monoclinic Sn2Zn2CdMgO8 in No. 6 by LDA (VWN) (remark: doubtful: it includes the strain energy of another functional's geometry) => mixing energy relative to CdZnSnO4 and MgZnSnO4 in the Pmc21 structure 3.718 meV atom⁻¹